First-principles data

Compound & System & Theory & Remark & Binding energy E_b of the iodine 3d5/2 level with respect to the Fermi energy after calibration to one experimental line [eV] \\
\hline
adsorbate-free Ru (0001) facet & I atom (bonded to Hf, and to 3 Ru of the surface; one of 2 alike) of intact adsorbed HfI4, adsorbed at an areal density of 0.99/nm² & PBEsol ΔSCF on r2SCAN+rVV10 geometries & its lab check passed, but had no case like this; partly dissociated, with a bond stretched by over 18% & 620.33 \\